Calculations on a Zn atom (bonded to 4 O at 1.90 to 2.09 Å) in amorphous indium zinc oxide with an atomic In:Zn ratio of 1:2 (quenched structure 6, no defects) with HSE06 on r2SCAN geometries (remark: such values missed their lab check; a learned potential made the glass) yield a ⁶⁷Zn quadrupolar coupling constant C_Q of 26.4 MHz.
With HSE06 on r2SCAN geometries, we obtain for a Zn atom (bonded to 5 O at 1.93 to 2.41 Å) in amorphous indium zinc oxide with an atomic In:Zn ratio of 1:3 (quenched structure 6, no defects) (remark: such values missed their lab check; a learned potential made the glass) a ⁶⁷Zn quadrupolar coupling constant C_Q of -26.2 MHz.
Calculations on a Zn atom (bonded to 3 O; to 4 O without the defect; 2.32 Å from the defect) at interstitial H (charge -1; as a hydroxyl; nearest metals Zn at 2.2 Å, Zn at 2.3 Å, Zn at 2.4 Å, Zn at 2.4 Å and Zn at 2.5 Å) in amorphous indium zinc oxide with an atomic In:Zn ratio of 1:5 with LAK on r2SCAN geometries (remark: such values missed their lab check; a learned potential made the glass; metals trap two of the electrons, and in HSE06 such forms are almost never as stable as charge +1; includes a lasting rearrangement of the glass) yield a ⁶⁷Zn quadrupolar coupling constant C_Q of -18.9 MHz.
Calculations on a Zn atom (bonded to 4 O; 2.92 Å from the defect) at an O vacancy holding one H (charge +1; as H on metal; the missing O was bonded to 2 In, 1 Ga and 1 Zn; nearest metals Ga at 1.7 Å, In at 2.2 Å, In at 2.5 Å, Zn at 2.5 Å and Ga at 3.2 Å) in amorphous indium gallium zinc oxide with an atomic ratio of In:Ga:Zn = 2:1:3 with LAK on r2SCAN geometries (remark: such values missed their lab check; a learned potential made the glass) yield a ⁶⁷Zn quadrupolar coupling constant C_Q of -20.4 MHz.